First-principles data

## TiV5Mo6 [Immm]
DFT (r2SCAN) results
spectral reflectance R(λ) at 450 nm: 57 %
spectral reflectance R(λ) at 550 nm: 60 %
spectral reflectance R(λ) at 633 nm: 59 %
spectral reflectance R(λ) at 650 nm: 59 %

## CaRh4Ga6 [P-6m2]
DFT (r2SCAN) results
spectral reflectance R(λ) at 450 nm: 60 %
spectral reflectance R(λ) at 550 nm: 59 %
spectral reflectance R(λ) at 633 nm: 60 %
spectral reflectance R(λ) at 650 nm: 61 %